Computed values

A recoiling Ga atom in GaN (P63mc) (wurtzite structure, bonded to 4 N, 192-atom cell at 0 K, kicked about 3° off [11-20], 33° from pointing at a bonded neighbour, on a line that passes 0.2 Å from the Ga atom 3.2 Å ahead) was studied in r2SCAN molecular dynamics (remark: not checked against measurements), where its stored energy of the relaxed damage for a recoil energy of 74 eV equals 8.15 eV. A recoiling B atom in BN (hexagonal BN structure, bonded to 3 N, 192-atom cell at 0 K, at r2SCAN+rVV10's lattice, kicked along [-1 0.31 0.69 0.57], 47° from pointing at a bonded neighbour, on a line that passes 0.8 Å from the N atom 4.0 Å ahead, one trajectory after a recoil of 42.8 eV) was studied in HSE06 on r2SCAN geometries (remark: not checked against measurements; run without spin, though a magnetic state lies lower), where its excess energy of the relaxed damaged cell over the undamaged cell equals 19.01 eV.